Calculated properties

With r²SCAN+rVV10, we obtain for tetragonal NiPuO$_2$(OH)$_4$·2H$_2$O in #79 a maximum local moment m$_{max}$ of 1.96 μ_B, a saturation magnetization of 0.33 T and an energy gain of the FM state over the most stable alternative spin configuration of 16 meV per magnetic atom.

Calculations on rhombohedral Cr$_3$MgO$_6$ in #146 with r²SCAN+rVV10 yield a maximum local moment m$_{max}$ of 2.24 μ_B, a saturation magnetization of 0.00 T and an energy gain of the FM state over the most stable alternative spin configuration of -4.6 meV per magnetic atom.

With r²SCAN+U, we obtain for monoclinic Pt$_3$CoO$_4$ in #12 (remark: the magnetic order is undecided) a maximum local moment m$_{max}$ of 2.56 μ_B, a saturation magnetization of 0.00 T, an absolute DOS spin polarization at E$_F$ of 0.0 % and an energy gain of the FM state over the most stable alternative spin configuration of -4 meV per magnetic atom.

With r²SCAN+U+rVV10, we obtain for rhombohedral VInCl$_3$ in #148 a maximum local moment m$_{max}$ of 2.47 μ_B, a saturation magnetization of 0.00 T and an energy gain of the FM state over the most stable alternative spin configuration of -12 meV per magnetic atom.

Calculations on triclinic Mn$_3$O$_{10}$P$_2$ in #2 with r²SCAN+U yield a maximum local moment m$_{max}$ of 3.31 μ_B, a saturation magnetization of 0.00 T and an energy gain of the FM state over the most stable alternative spin configuration of -17 meV per magnetic atom.

With r²SCAN+U, we obtain for monoclinic FeMnY$_2$O$_6$ in #14 a maximum local moment m$_{max}$ of 3.89 μ_B, a saturation magnetization of 0.00 T and an energy gain of the FM state over the most stable alternative spin configuration of -79.8 meV per magnetic atom.

With r2SCAN, we obtain for orthorhombic Pt$_2$PdNiO$_6$ in #65 a maximum local moment m$_{max}$ of 1.67 μ_B, a saturation magnetization of 0.00 T and an energy gain of the FM state over the most stable alternative spin configuration of -8 meV per magnetic atom.

Calculations on hexagonal NiLi$_5$N$_2$ in #191 with r2SCAN yield a maximum local moment m$_{max}$ of 0.73 μ_B, a saturation magnetization of 0.14 T, an absolute DOS spin polarization at E$_F$ of 97 % and an energy gain of the FM state over the most stable alternative spin configuration of 7 meV per magnetic atom.

With r²SCAN+U+rVV10, we obtain for rhombohedral Mn$_7$F$_{18}$ in #148 (remark: the magnetic order is undecided) a maximum local moment m$_{max}$ of 4.22 μ_B, a saturation magnetization of 0.76 T and an energy gain of the FM state over the most stable alternative spin configuration of -5 meV per magnetic atom.

Calculations on triclinic V$_2$FeMgO$_8$ in #2 with r²SCAN+U yield a maximum local moment m$_{max}$ of 3.35 μ_B, a saturation magnetization of 0.00 T and an energy gain of the FM state over the most stable alternative spin configuration of -10.3 meV per magnetic atom.

With PBE, we obtain for Li4CeTl3 in Im-3m a maximum local moment m$_{max}$ of 1.07 μ_B, a saturation magnetization of 0.00 T, an absolute DOS spin polarization at E$_F$ of 0.0 % and an energy gain of the FM state over the most stable alternative spin configuration of -6 meV per magnetic atom.

Calculations on Mn4SbAs in P4mm with r2SCAN yield a maximum local moment m$_{max}$ of 4.15 μ_B, a saturation magnetization of 0.00 T, an absolute DOS spin polarization at E$_F$ of 0.0 % and an energy gain of the FM state over the most stable alternative spin configuration of -96 meV per magnetic atom.

Calculations on β-TiCl$_3$ with r²SCAN+rVV10 yield a maximum local moment m$_{max}$ of 0.55 μ_B, a saturation magnetization of 0.00 T and an energy gain of the FM state over the most stable alternative spin configuration of -32 meV per magnetic atom.

Calculations on tetragonal Mn$_2$LiO$_4$ with r2SCAN yield a maximum local moment m$_{max}$ of 2.83 μ_B, a saturation magnetization of 0.00 T, an absolute DOS spin polarization at E$_F$ of 0.0 % and an energy gain of the FM state over the most stable alternative spin configuration of -42 meV per magnetic atom.

With r2SCAN, we obtain for monoclinic V$_2$LiO$_4$ in #12 a maximum local moment m$_{max}$ of 1.22 μ_B, a saturation magnetization of 0.00 T, an absolute DOS spin polarization at E$_F$ of 0.0 % and an energy gain of the FM state over the most stable alternative spin configuration of -22 meV per magnetic atom.

Calculations on 2H-NbS$_2$ with r2SCAN (remark: the magnetic order is undecided) yield a maximum local moment m$_{max}$ of 0.46 μ_B, a saturation magnetization of 0.16 T and an absolute DOS spin polarization at E$_F$ of 72 %.

With r2SCAN, we obtain for tetragonal Ni$_{12}$Y in #139 a maximum local moment m$_{max}$ of 0.74 μ_B, a saturation magnetization of 0.54 T, an absolute DOS spin polarization at E$_F$ of 77 % and an energy gain of the FM state over the most stable alternative spin configuration of 44 meV per magnetic atom.

With PBE, we obtain for cubic MoCuRb$_2$F$_6$ in #225 a maximum local moment m$_{max}$ of 1.71 μ_B, a saturation magnetization of 0.00 T and an energy gain of the FM state over the most stable alternative spin configuration of -1 meV per magnetic atom.

Calculations on SrLaCoFeO6 in R3 with r2SCAN (remark: the magnetic order is undecided) yield a maximum local moment m$_{max}$ of 3.54 μ_B, a saturation magnetization of 0.62 T and an absolute DOS spin polarization at E$_F$ of 36 %.

Calculations on Ag2NiPdF6 in R-3 with r²SCAN+U yield a maximum local moment m$_{max}$ of 1.70 μ_B and a saturation magnetization of 0.00 T.

Calculations on monoclinic GeVO$_4$ in #9 with r²SCAN+U (remark: the magnetic order is undecided) yield a maximum local moment m$_{max}$ of 0.83 μ_B and a saturation magnetization of 0.21 T.

With r²SCAN+rVV10, we obtain for monoclinic CrO$_3$ in #12 a maximum local moment m$_{max}$ of 2.12 μ_B, a saturation magnetization of 0.00 T and an energy gain of the FM state over the most stable alternative spin configuration of -18 meV per magnetic atom.

With r²SCAN+U, we obtain for MnV2O4 in I41/a a maximum local moment m$_{max}$ of 4.02 μ_B, a saturation magnetization of 0.15 T and an energy gain of the FM state over the most stable alternative spin configuration of -27 meV per magnetic atom. Measurements on MnV2O4 (spinel, Fd-3m) find a saturation moment per atom of 0.293 μB.

With r2SCAN, we obtain for orthorhombic CuCrO$_5$As in #62 a maximum local moment m$_{max}$ of 2.35 μ_B, a saturation magnetization of 0.26 T and an energy gain of the FM state over the most stable alternative spin configuration of -51.4 meV per magnetic atom.